First-principles data

According to LC-ωPBE-D3(BJ)/SMD//B3LYP-D4, the aqueous oxidation of the Si(OH)-Si back bond at a corner site of an H-capped Si10 cluster modelling silicon (111), by H2O2 with NH3 (3 extra waters included explicitly, relative to the preassociated etchant at 1 M, multistep oxidation path) (remark: this method missed its lab check; no saddle was found, so a constrained structure stands in for it) has a Gibbs energy of the third transition state relative to the separated reactants (Si-O forms, O-O breaks and H transfer, 25 °C) of 80.9 kJ/mol.
According to PBE0-D3(BJ)/SMD//B3LYP-D4, the cleavage of the Y–O bond by aqueous HF2⁻ in the Y(OH)F(H2O)-OY(OH)2(H2O) cluster model of Y2O3 (3 additional explicit H₂O, etchant at 1 mol L⁻¹, path starting with binding of the new group at the metal center) (remark: this method missed its lab check; includes the metal's uptake of water; the metal may hold too few waters; forms with a further bridge, which can be much lower, were left out) has a Gibbs energy of the third transition state relative to the separated reactants (Y-O forms and Y-O breaks, 25 °C) of -71.8 kJ/mol.
According to ωB97M-V/SMD//B3LYP-D4, Ga-Sb bond breaking by H3PO4(aq) in GaSb modeled as a Ga(OH)2(H2O)-SbH2 cluster (3 additional explicit H₂O, etchant at 1 mol L⁻¹, path starting with binding of the new group at the metal center) (remark: this method missed its lab check; in ωB97M-V/SMD it lies below a neighboring minimum, so is no barrier from that side; the vibrations don't confirm a saddle; includes the metal's uptake of water; the metal may hold too few waters) has a Gibbs energy of the third transition state relative to the separated reactants (Ga-Sb breaks, 25 °C) of 12.2 kJ/mol.
According to ωB97M-V/C-PCM//B3LYP-D4, Si-O bond breaking by H3PO4(aq) in SiO2 modeled as a SiF3-OSiH3 cluster (4 additional explicit water molecules, 1 M etchant, associative mechanism) (remark: this method missed its lab check; in ωB97M-V/SMD it lies below a neighboring minimum, so is no barrier from that side) has a Gibbs energy of the third transition state relative to the separated reactants (H transfer, 25 °C) of 22.9 kJ/mol.
At the LC-ωPBE-D3(BJ)/SMD//B3LYP-D4 level, the aqueous cleavage of the Si-Si bond of Si(OH)3-SiH2PH2 (a cluster model of phosphorus-doped silicon) by HF2⁻ (3 additional explicit water molecules, 1 M etchant, associative mechanism) (remark: this method missed its lab check; in ωB97M-V/SMD it lies below a neighboring minimum, so is no barrier from that side) shows a Gibbs energy of the third transition state relative to the separated reactants (H transfer, 25 °C) of 49.9 kJ/mol.
According to DLPNO-CCSD(T)/CBS//B3LYP-D4 plus ωB97M-V/SMD solvation, the nucleophilic cleavage by F⁻ of the Si–N bond in the Si(NH2)2(OH)-NHSiH3 cluster model of Si3N4 in aqueous media (1 explicit waters beyond the reactants, c(etchant) = 1 mol/L, associative) (remark: this method missed its lab check; in ωB97M-V/SMD it lies below a neighboring minimum, so is no barrier from that side; with so few waters the separated reactants lie too high, so the etchant seems too reactive) has a Gibbs energy of the third transition state relative to the separated reactants (Si-N breaks and H transfer, 25 °C) of 45.2 kJ/mol.
At the DLPNO-CCSD(T)/CBS//B3LYP-D4 plus ωB97M-V/SMD solvation level, the reaction of the F⁻ anion with SiH2F–GeH3 (model compound for SiGe) that cleaves the Si–Ge linkage in water (3 additional explicit water molecules, 1 M etchant, associative mechanism) (remark: this method missed its lab check; no saddle was found, so a constrained structure stands in for it) shows a Gibbs energy of the third transition state relative to the separated reactants (Si-O forms, 25 °C) of 30.0 kJ/mol.
According to PBE0-D3(BJ)/SMD//B3LYP-D4, the aqueous cleavage of the Zn-O bond of Zn(OH)(H2O)2-OGa(OH)2(H2O) (a cluster model of an oxide of In, Ga, Zn or Sn, such as IGZO or ITO) by HF2⁻ (3 further explicit waters, etchant at 1 mol/L, a path on which the metal first binds the new group) (remark: this method missed its lab check; in ωB97M-V/SMD it lies below a neighboring minimum, so is no barrier from that side; includes the metal's uptake of water; the metal may hold too few waters; forms with a further bridge, which can be much lower, were left out) has a Gibbs energy of the third transition state relative to the separated reactants (Zn-O breaks, 25 °C) of -1.5 kJ/mol.
According to LC-ωPBE-D3(BJ)/SMD//B3LYP-D4, the aqueous cleavage of the Si-N bond of Si(NHSiH3)(OH)2-NHSiH3 (a cluster model of silicon nitride) by water (helped by NH3) (3 further explicit waters, etchant at 1 mol/L, associative path) (remark: this method missed its lab check; in ωB97M-V/SMD it lies below a neighboring minimum, so is no barrier from that side) has a Gibbs energy of the third transition state relative to the separated reactants (Si-N breaks, 25 °C) of 37.1 kJ/mol.
According to LC-ωPBE-D3(BJ)/SMD//B3LYP-D4, aqueous etching of the Si-P bond in a SiF3-PH2 cluster modelling P-doped silicon by anionic OH⁻ (3 additional explicit water molecules, 1 M etchant, associative mechanism) (remark: this method missed its lab check; in ωB97M-V/SMD it lies below a neighboring minimum, so is no barrier from that side) has a Gibbs energy of the third transition state relative to the separated reactants (H transfer, 25 °C) of -29.8 kJ/mol.
At the r2SCAN-D4/SMD//B3LYP-D4 level, the cleavage of the Si–Ge bond by aqueous HF2⁻ in the Si(GeH3)(SiH3)(OH)-GeH3 cluster model of SiGe (3 additional explicit water molecules, 1 M etchant, associative mechanism) (remark: this method missed its lab check; in ωB97M-V/SMD it lies below a neighboring minimum, so is no barrier from that side) shows a Gibbs energy of the third transition state relative to the separated reactants (H transfer, 25 °C) of 31.0 kJ/mol.
At the DLPNO-CCSD(T)/CBS//B3LYP-D4 plus ωB97M-V/SMD solvation level, Si-O bond breaking by HF(aq) in SiO2 modeled as a SiF3-OSiH3 cluster (1 explicit waters beyond the reactants, c(etchant) = 1 mol/L, associative) (remark: this method missed its lab check; no saddle was found, so a constrained structure stands in for it) shows a Gibbs energy of the third transition state relative to the separated reactants (Si-O breaks, 25 °C) of 35.2 kJ/mol.
At the DLPNO-CCSD(T)/CBS//B3LYP-D4 plus ωB97M-V/SMD solvation level, Al-P bond breaking by HF(aq) in AlP modeled as an Al(OH)2(H2O)-PH2 cluster (3 additional explicit H₂O, etchant at 1 mol L⁻¹, path starting with binding of the new group at the metal center) (remark: this method missed its lab check; no saddle was found, so a constrained structure stands in for it; includes the metal's uptake of water; the metal may hold too few waters) shows a Gibbs energy of the third transition state relative to the separated reactants (Al-P breaks, 25 °C) of -99.9 kJ/mol.
At the PBE0-D3(BJ)/SMD//B3LYP-D4 level, Si-Si bond cleavage in SiF3-SiH(SiH3)2 (a cluster model of silicon) by HF in aqueous solution (3 additional explicit water molecules, 1 M etchant, associative mechanism) (remark: this method missed its lab check; no saddle was found, so a constrained structure stands in for it) shows a Gibbs energy of the third transition state relative to the separated reactants (Si-O forms and 2 H transfers, 25 °C) of 87.5 kJ/mol.
At the LC-ωPBE-D3(BJ)/SMD//B3LYP-D4 level, the reaction of the F⁻ anion with Ti(OH)F2–OTi(OH)3 (model compound for TiO2) that cleaves the Ti–O linkage in water (3 additional explicit H₂O, etchant at 1 mol L⁻¹, path starting with binding of the new group at the metal center) (remark: this method missed its lab check; no saddle was found, so a constrained structure stands in for it; includes the metal's uptake of water; the metal may hold too few waters; forms with a further bridge, which can be much lower, were left out) shows a Gibbs energy of the third transition state relative to the separated reactants (Ti-O breaks, 25 °C) of -9.6 kJ/mol.
According to LC-ωPBE-D3(BJ)/SMD//B3LYP-D4, Si–N bond scission by N(CH3)4⁺/OH⁻ in water for the Si(NHSiH3)(NH2)2-NHSiH3 cluster model of silicon nitride (associative mechanism, 3 additional explicit waters, preformed etchant complex at 1 mol/L) (remark: this method missed its lab check; in ωB97M-V/SMD it lies below a neighboring minimum, so is no barrier from that side) has a Gibbs energy of the third transition state relative to the separated reactants (Si-N breaks, 25 °C) of 43.4 kJ/mol.
At the DLPNO-CCSD(T)/CBS//B3LYP-D4 plus ωB97M-V/SMD solvation level, Si-O bond breaking by HF(aq) in SiO2 modeled as a Si(OSiH3)F2-OSiH3 cluster (2 additional explicit water molecules, 1 M etchant, associative mechanism) (remark: this method missed its lab check) shows a Gibbs energy of the third transition state relative to the separated reactants (Si-O breaks, 25 °C) of 46.3 kJ/mol and a Gibbs energy of the product complex relative to the separated reactants (25 °C) of 35.5 kJ/mol.
At the PBE0-D3(BJ)/SMD//B3LYP-D4 level, Si-Si scission by HF2⁻(aq) (Si model cluster: Si(SiH3)(OH)2-SiH3) (2 additional explicit water molecules, 1 M etchant, associative mechanism) (remark: this method missed its lab check; in ωB97M-V/SMD it lies below a neighboring minimum, so is no barrier from that side) shows a Gibbs energy of the third transition state relative to the separated reactants (3 H transfers, 25 °C) of 30.9 kJ/mol.
At the PBE0-D3(BJ)/SMD//B3LYP-D4 level, water-induced Si–O bond scission in aqueous Si(OH)F2-OSiH3 (a molecular model of SiO2) (1 extra explicit H2O, pure water, associative mechanism) (remark: this method missed its lab check; in ωB97M-V/SMD it lies below a neighboring minimum, so is no barrier from that side) shows a Gibbs energy of the third transition state relative to the separated reactants (H transfer, 25 °C) of 54.2 kJ/mol and a Gibbs energy of the fourth transition state relative to the separated reactants (Si-O breaks, 25 °C) of 41.6 kJ/mol.
At the r2SCAN-D4/SMD//B3LYP-D4 level, aqueous Si–N bond breaking in Si(NHSiH3)2(NH2)–NH2 (model cluster for silicon nitride) by the HO2⁻ ion without breaking its O–O bond (3 additional explicit water molecules, 1 M etchant, associative mechanism) (remark: this method missed its lab check; in ωB97M-V/SMD it lies below a neighboring minimum, so is no barrier from that side) shows a Gibbs energy of the third transition state relative to the separated reactants (Si-N breaks, 25 °C) of 11.8 kJ/mol.
According to LC-ωPBE-D3(BJ)/SMD//B3LYP-D4, the bond-cleaving attack of HF, accompanied by HCl, on the Si–N bond of the Si3N4 cluster model Si(NHSiH3)F2-NHSiH3 in water (associative mechanism, 3 additional explicit waters, preformed etchant complex at 1 mol/L) (remark: this method missed its lab check) has a Gibbs energy of the third transition state relative to the separated reactants (Si-O forms, 25 °C) of -5.0 kJ/mol, a Gibbs energy of the fourth intermediate relative to the separated reactants (adduct, 25 °C) of -77.4 kJ/mol, a Gibbs energy of the fourth transition state relative to the separated reactants (H transfer, 25 °C) of -65.6 kJ/mol, a Gibbs energy of the fifth intermediate relative to the separated reactants (adduct, 25 °C) of -65.6 kJ/mol, a Gibbs energy of the fifth transition state relative to the separated reactants (Si-N breaks, 25 °C) of -16.3 kJ/mol and a Gibbs energy of the product complex relative to the separated reactants (25 °C) of -73.2 kJ/mol.
According to LC-ωPBE-D3(BJ)/SMD//B3LYP-D4, Si nitride Si-N bond cleavage by H2F3⁻ (Si(NHSiH3)2(NH2)-NHSiH3 cluster, aqueous phase) (3 additional explicit water molecules, 1 M etchant, associative mechanism) (remark: this method missed its lab check) has a Gibbs energy of the third transition state relative to the separated reactants (Si-N breaks, 25 °C) of 3.7 kJ/mol and a Gibbs energy of the product complex relative to the separated reactants (25 °C) of -69.2 kJ/mol.
At the ωB97M-V/SMD//B3LYP-D4 level, Ga-As bond breaking by H3PO4(aq) in GaAs modeled as a Ga(OH)2(H2O)-AsH2 cluster (4 additional explicit H₂O, etchant at 1 mol L⁻¹, path starting with binding of the new group at the metal center) (remark: this method missed its lab check; includes the metal's uptake of water; the metal may hold too few waters) shows a Gibbs energy of the third transition state relative to the separated reactants (Ga-As breaks, 25 °C) of -4.3 kJ/mol.